Simulation summary

NbP [Fm-3m] by DFT (PBEsol) -> formation energy per atom -0.70 eV per atom
Zn7HgSe6Te2 [Amm2] by DFT (PBEsol) -> formation energy per atom -0.53 eV per atom
CsNaBeF4 [P63] by DFT (PBEsol) -> formation energy per atom -3.00 eV per atom
AuTlO2 [P4mm] by DFT (r2SCAN) (remark: doubtful: it includes the strain energy of another functional's geometry) -> formation energy per atom -0.20 eV per atom
SrTaSbO6 [F-43m] by MACE-MPA-0+D3(BJ) (machine-learned potential) -> formation energy per atom -2.58 eV per atom
TaWTe4, 2D form by DFT (r2SCAN) (remark: doubtful: it includes the strain energy of another functional's geometry) -> formation energy per atom -0.22 eV per atom
D019 MoRh3 [P63/mmc] by PET-OMat-S (machine-learned potential) -> formation energy per atom -0.27 eV per atom
Dy2MnP2 [Cmcm] by DFT (PBE) -> formation energy per atom -1.11 eV per atom